Si0.5Ge0.5(100), with OH on each dimer's Si and H on its Ge, on alternate sides of the row, reaction O-H* + InMe3 → O-InMe2* + CH4 (first ligand exchange), 1.22 nm² cell
functional: r²SCAN+rVV10
remark: one random arrangement of the alloy
interatomic distance of the newly created In-O bond in the reaction product: 2.08 Å

4H-SiC(0001) passivated by one OH per top Si atom, reaction O-H* + InMe3 → O-InMe2* + CH4 (first ligand exchange), 0.98 nm² supercell
functional: r²SCAN+rVV10
remark: on the hexagonally stacked one of this polytype's two terraces
In–O interatomic distance for the new bond in the product structure: 2.11 Å